Calculated properties

Crystal	System	Functional	Remark	Result
Q³ α-cristobalite SiO2(101) surface (4.9 SiOH nm⁻²)	band of the bend of OH bonded to Si (one mode per cell) at the reacting site after the step O-HfCl3* + H2O → O-HfCl2(OH)* + HCl (earlier: HfCl4 binds at O-H and loses Cl as HCl), in-plane cell area of 1.6 nm²	GGA-PBEsol	not checked against measurements; the product may have lower forms; rough, from few k-points	infrared intensity (per cell, summed over both in-plane directions) 61 km/mol
amorphous InGaZnO4 with 6.9 OH per nm²	band of the bend of OH bonded to Ga (the higher in wavenumber of 2 such; one mode per cell) at the reacting site before the step O-H* + Si(OEt)4 → O-Si(OEt)3* + EtOH, 1.2 nm² cell	rev-vdW-DF2	not checked against measurements; one small patch, and a learned potential made the glass	infrared intensity (per cell, field normal to the surface) 14 km/mol
Si (001) (2×1 phase, H-capped elsewhere)	band of the rock of BH2 bonded to two Si (one mode per cell) at the reacting site after the step BH3(g) → BH2* + H* (at neighbouring atoms of two dimers in one row (bare Si and bare Si)), in-plane cell area of 2.4 nm²	rev-vdW-DF2	not checked against measurements; the product may have lower forms	infrared intensity (per cell, field normal to the surface) 0.0 km/mol
β-Si3N4(0001) with 6.0 NH2 and 6.0 NH per nm²	band of the antisymmetric Si-N stretch of NH bonded to two Si (the higher in wavenumber of 2 such; one mode per cell) at the reacting site after the step N-H* + Si(nPr)Cl3 → N-Si(nPr)Cl2* + HCl, 1.5 nm² cell	rev-vdW-DF2	not checked against measurements; the product may have lower forms	infrared intensity (per cell, field normal to the surface) 100 km/mol